Calculated properties

Q: What does r2SCAN+rVV10 give for C8H24F6N2Tc (R-3)?
A: The elastic constant C11 is 22.4 GPa, the elastic constant C12 is 13.3 GPa, the elastic constant C13 is 15.7 GPa, the elastic constant C33 is 28.8 GPa, the elastic constant C44 is 6.1 GPa and the elastic constant C14 is 1.3 GPa.

Q: What does r2SCAN give for Pt6B (C2/c)?
A: The elastic constant C11 is 273 GPa, the elastic constant C12 is 240 GPa, the elastic constant C13 is 238 GPa, the elastic constant C22 is 284 GPa, the elastic constant C23 is 227 GPa and the elastic constant C33 is 269 GPa.